First-principles data

crystal, symmetry, theory, crystallographic density Dx [g cm⁻³], ΔE vs. competing phases [meV per atom], energy of cohesion [eV/atom], D(EF) [per eV per atom]
ordered Hf0.75Zr0.25C, Pm-3m, r2SCAN, 11.09, 3, 8.00, 0.12